Simulation summary

[r2SCAN ΔSCF on HSE06 geometries] SiO2/Si(001), Si atom (bonded to 3 O at 1.58 to 1.59 Å and 1 F at 1.68 Å; bonded to the added F; 1.4 Å into the amorphous SiO2 from the interface) at a regular Si-Si bond with added F (charge +1; 0.2 Å into the amorphous SiO2 from the interface) in a stack (remark: atoms' shifts narrowly missed their lab check; one small model of the interface; the frozen core made Si's shifts 12% too large in test molecules; includes this model's interface dipole): Si 2p core-level shift relative to the mean binding energy inside defect-free Si = 5.57 eV
[PBEsol ΔSCF on HSE06 geometries] SiO2/4H-SiC (polar faces), Si atom (bonded to 3 O at 1.64 to 1.66 Å and 1 Si at 2.49 Å; 1.3 Å from the defect's centre; 4.6 Å into the amorphous SiO2 from the interface at the C face (000-1) of 4H-SiC) at an O vacancy (charge 0; 4.3 Å into the amorphous SiO2 from the interface at the C face (000-1) of 4H-SiC) in a stack (remark: atoms' shifts narrowly missed their lab check; one small model of the interface; the frozen core made Si's shifts 12% too large in test molecules; includes this model's interface dipole): Si 2p BE shift (reference: mean peak position inside defect-free 4H-SiC) = 1.71 eV, silicon 2p chemical shift excluding final-state screening, referred to the average photoemission line inside the defect-free SiC (4H polytype) = 0.72 eV, core-hole relaxation contribution to the Si 2p chemical shift vs. the defect-free 4H-SiC interior average = 0.99 eV